Simulation summary

* an As dangling bond (backed by three Ga) with added F near the interface of HfO2 on GaAs(110), 1.1 Å into the GaAs from interface 2, the lower (110) face of GaAs against HfO2: HSE (remark: one site in one model; one charge is only metastable; a lower structure may be missing; the passivant also bonds to other atoms; the passivant doesn't stay bonded at the defect; the defect moves or rebonds away from this site; a nearby site is lower; a lower state of another sort isn't counted; its depth differs with its charge; this method missed its lab check) transition level above valence band of GaAs (0/-1) -1.54 eV